HfF4(100) with one added HfF4 unit, reaction Hf* + 4 F* + 3 Hacac(g) → HfF(acac)3(g) + 3 HF(g) at the added Hf atom (originally bonded to 6 F), 1.52 nm² cell by r2SCAN+rVV10 (remark: this method missed its lab check on which materials etch) => overall reaction energy per atom removed 1.80 eV
bulk LaCl3 crystal (P63/m), etch reaction LaCl3(s) + THF(g) → LaCl3(THF)(g) by ωB97M-V//r2SCAN+rVV10 (remark: only r2SCAN+rVV10 has a lab check's verdict) => overall reaction energy per atom removed 2.40 eV
β-ZrF4(100) with one added ZrF4 unit, reaction Zr* + 4 F* + Hacac(g) → ZrF3(acac)(g) + HF(g) at the added Zr atom (originally bonded to 6 F), surface area of 1.54 nm² per cell by RPBE//r2SCAN+rVV10 (remark: r2SCAN+rVV10 missed its lab check on which materials etch) => overall reaction energy per atom removed -0.10 eV
bulk PdCl2 crystal (Pnnm), etch reaction PdCl2(s) + 2 NH3(g) → PdCl2(NH3)2(g) by RPBE//r2SCAN+rVV10 (remark: only r2SCAN+rVV10 has a lab check's verdict) => overall reaction energy per atom removed -1.40 eV
bulk LiF crystal (Fm-3m), etch reaction LiF(s) + CH4(g) → Li(CH3)(g) + HF(g) by RPBE//r2SCAN+rVV10 (remark: only r2SCAN+rVV10 has a lab check's verdict) => overall reaction energy per atom removed 4.91 eV
sixfold-coordinated site on GaF3(01-12), reaction Ga* + 3 F* + 2 Hhfac(g) → Ga vacancy + GaF(hfac)2(g) + 2 HF(g) at a top Ga atom (originally bonded to 6 F), surface area of 2.01 nm² per cell by r2SCAN+rVV10 (remark: this method missed its lab check on which materials etch) => overall reaction energy per atom removed 3.59 eV
α-AlF3(01-12), five-coordinated site, reaction Al* + 3 F* + 3 Sn(acac)2(g) → Al vacancy + Al(acac)3(g) + 3 SnF(acac)(g) at a top Al atom (originally bonded to 5 F), surface area of 1.92 nm² per cell by rev-vdW-DF2//r2SCAN+rVV10 (remark: r2SCAN+rVV10 missed its lab check on which materials etch) => overall reaction energy per atom removed 3.07 eV
amorphous HfF4, reaction Hf* + 4 F* + 2 C2H6(g) → Hf vacancy + HfF2(C2H5)2(g) + 2 HF(g) at a top Hf atom (originally bonded to 6 F), 1.39 nm² cell by ωB97M-V//r2SCAN+rVV10 (remark: r2SCAN+rVV10 missed its lab check on which materials etch; one site of one small amorphous model) => overall reaction energy per atom removed 7.80 eV
fluorinated monoclinic ZrO2(-111), with 18.0 F per nm², reaction Zr* + 4 F* + TMEDA(g) → Zr vacancy + ZrF4(TMEDA)(g) (TMEDA = tetramethylethylenediamine) at a top Zr atom (originally bonded to already come out onto the surface, 6.4 Å from its site, and has 6 F), in a rebuilt form of the surface, 1.33 nm² cell by HSE06-D3(BJ)//r2SCAN+rVV10 (remark: not checked against measurements; the surface has many rebuilt forms, and lower ones may exist; the surface is metastable, as it has a lower form) => overall reaction energy per atom removed 0.63 eV
fluorine-passivated wurtzite ZnO(10-10) with 11.9 fluorine atoms per nm², reaction Zn* + 2 F* + 2 Sn(acac)2(g) → Zn vacancy + Zn(acac)2(g) + 2 SnF(acac)(g) at a top Zn atom (originally bonded to 4 F and 1 O), surface area of 1.34 nm² per cell by HSE06-D3(BJ)//r2SCAN+rVV10 (remark: r2SCAN+rVV10 missed its lab check on which materials etch; the surface is metastable, as it has a lower form) => overall reaction energy per atom removed 1.04 eV
bulk MgF2 crystal (P42/mnm), etch reaction MgF2(s) + 2 H2(g) → MgH2(g) + 2 HF(g) by ωB97M-V//r2SCAN+rVV10 (remark: only r2SCAN+rVV10 has a lab check's verdict) => overall reaction energy per atom removed 7.44 eV
(100) facet of δ-ZnCl2, reaction Zn* + 2 Cl* + N2H4(g) → Zn vacancy + ZnCl2(N2H4)(g) at a top Zn atom (originally bonded to 4 Cl), surface area of 1.82 nm² per cell by RPBE//r2SCAN+rVV10 (remark: not checked against measurements) => overall reaction energy per atom removed 0.51 eV
bulk LaF3 crystal (P-3c1), etch reaction LaF3(s) + THF(g) → LaF3(THF)(g) by rev-vdW-DF2//r2SCAN+rVV10 (remark: only r2SCAN+rVV10 has a lab check's verdict) => overall reaction energy per atom removed 2.96 eV
bulk ZnF2 crystal (P42/mnm), etch reaction ZnF2(s) + CO(g) → ZnF2(CO)(g) by rev-vdW-DF2//r2SCAN+rVV10 (remark: only r2SCAN+rVV10 has a lab check's verdict) => overall reaction energy per atom removed 1.98 eV
amorphous AlOF, reaction Al* + 3 F* + 2 CO(g) → Al vacancy + AlF3(CO)2(g) at a top Al atom (originally bonded to 4 F and 2 O), rebuilt surface, 1.39 nm² simulation cell by r2SCAN+rVV10 (remark: not checked against measurements; one site of one small amorphous model) => overall reaction energy per atom removed 4.42 eV
NiCl2(10-14), reaction Ni* + 2 Cl* + 2 H2(g) → Ni vacancy + NiH2(g) + 2 HCl(g) at a top Ni atom (originally bonded to 5 Cl), surface area of 1.44 nm² per cell by HSE06-D3(BJ)//r2SCAN+rVV10 (remark: r2SCAN+rVV10 missed its lab check on which materials etch; another spin state is close in energy) => overall reaction energy per atom removed 6.17 eV